Simulation summary

[r2SCAN] V3LaO9 (P2_1/m): largest local magnetic moment (spin contribution) = 0.000 μ_B
[PBE] α-Ca: unit-cell parameter a = 5.528 angstrom, density ρ = 1.576 g/cm³, mean nearest-neighbor separation = 3.909 angstrom, shortest Ca–neighbor distance in the first coordination shell = 3.909 angstrom, longest Ca bond length in the first coordination shell = 3.909 angstrom [lab value: a = 5.58 Å, density = 1.55 g/cm³ (α, 300 K)]